Simulation summary

compound & symmetry & method & remark & result \\
\hline
mercury aluminum telluride HgAl$_{2}$Te$_{4}$ & I$\bar{4}$, No. 82 & HSE06 with spin-orbit coupling & - & excess of the least direct gap over the band gap by HSE06 with spin-orbit coupling 0.04 eV; narrowing of HSE06's band gap by spin-orbit coupling 0.30 eV \\
Ag3 O13 Sb4 & R3m, No. 160 & DFT (r2SCAN) & - & density 6.20 g/cm³; energy above competing phases 109 meV/atom; cohesive energy 3.80 eV/atom \\
G-phase V$_{6}$Ni$_{16}$Si$_{7}$ & - & r²SCAN+rVV10 & the magnetic order is undecided & largest atomic moment 1.75 μB; magnetisation 0.12 T; size of the spin polarisation at Fermi level 4 %; lead of parallel spins over the best other order -25 meV per magnetic atom \\
half-Heusler VCoSn & F-43m & the RPA on formation and cohesion (on PBE's orbitals) & - & formation energy by the RPA -0.22 eV per atom; cohesive energy by the RPA 4.34 eV per atom \\
PdBi & R-3m & DFT-PBE & - & energy of formation -0.11 eV per atom \\
Ce-Cu-Zn-Al compound Ce$_{3}$CuZn$_{2}$Al$_{3}$ & P$\bar{6}$2m, No. 189 & DFT-PBE & - & calculated band gap 0.00 eV \\
C1 Cl1 Th1 & C2/m, No. 12 & HSE06+D3 & - & volume 20.8 Å³ per atom \\
Sr2ScNbO6 & Fm-3m & hybrid DFT (HSE06) & - & calculated least direct gap 4.28 eV \\